MnPt7Si2 (space group I4/mmm) by r²SCAN (remark: not the ground state) => cell length a 3.951 Å, c-axis lattice parameter 19.59 Å, calculated density 16.03 g cm⁻³, mean nearest-neighbour distance 2.509 Å, shortest interatomic distance 2.426 Å